## CoNi3Ag2 (P2/m)
MACE-MPA-0 (machine-learned potential) results
volume: 13 Å³/atom

## orthorhombic ZnPtHf$_{4}$ (#65)
HISS results
calculated band gap: 0.0 eV

## monoclinic SnInTlHgI$_{4}$ (#8)
HSE06 hybrid DFT results
energy of mixing from HgTl2SnI4 and HgIn2SnI4 in the C2/m structure: -0.013 meV/atom

## hexagonal Al$_{5}$NiSc$_{3}$ (#189), cell parameters taken from La$_{3}$NiAl$_{5}$
HSE06 hybrid DFT results
calculated band gap: 0.0 eV